DFT results

Calculations on C$_2$Ta$_3$Ti (Pm) with r²SCAN yield a mean distance from the Ti site to its 3 nearest neighbours of 2.159 Å.
With r²SCAN, we obtain for CTaTi (Cm) a mean distance from the Ti site to its 3 nearest neighbours of 2.146 Å.